First-principles data

When chlorine at the oxygen position (Cl(O)) in 2H-YCuO₂ (at the allowed chemical potentials that minimize its formation energy) is calculated with r2SCAN with HSE06 band edges, the formation energy (EF = Eg/2) is 2.59 eV. We ran r2SCAN with HSE06 band edges on lithium at the strontium position (Li(Sr)) in Sr₅Ge₂N₆ [C2/c] (8f site at (0.16, 0.41, 0.72), in equilibrium with the host's decomposition products) (remark: further charges may be stable) and found that its defect formation energy at the valence band maximum (q = +1) is 2.48 eV, its defect formation energy at the valence band maximum (q = 0) is 2.30 eV and its defect formation energy at the valence band maximum (q = -1) is 2.80 eV. We ran r2SCAN+rVV10 with HSE06 band edges on arsenic at the selenium position (As(Se)) in Sb₄(P₂Se₆)₃ [P2₁/c] (Wyckoff position 4e (0.16, 0.65, 0.11), at the chemical potential limit most favorable to the defect) and found that its defect formation energy at the valence band maximum (q = +1) is 0.28 eV, its defect formation energy at the valence band maximum (q = 0) is 1.06 eV and its defect formation energy at the valence band maximum (q = -1) is 1.60 eV. When chalcopyrite ZnSiP2 [I-42d] is calculated with r²SCAN, the Si–P nearest-neighbor distance is 2.26 Å and the Zn–P nearest-neighbor distance is 2.36 Å. When antisite sulfur on the boron sublattice (S(B)) in Cu₂B₂SeS₃ [C2] is calculated with r2SCAN with HSE06 band edges (remark: further charges may be stable), the number of singly occupied orbitals in the 0 charge state is 1, the number of singly occupied orbitals in the -2 charge state is 1 and the number of singly occupied orbitals in the -3 charge state is 0.00. When interstitial hydrogen (Hᵢ) in CuZn₃InS₅ [P1] (at the allowed chemical potentials that minimize its formation energy) is calculated with r2SCAN with HSE06 band edges, the formation energy (EF = Eg/2) is 1.50 eV. We ran r2SCAN+rVV10 on Ta₂CTe₂ [R3̄m] and found that its calculated monolayer band gap is 0.00 eV. When fluorine at the selenium position (F(Se)) in CdZn₄Se₄S [Imm2] (4d (0, 0.3, 0.27), growth limit minimizing the defect's ΔHf) is calculated with r2SCAN with HSE06 band edges, the formation energy (EF = Eg/2) is 1.00 eV.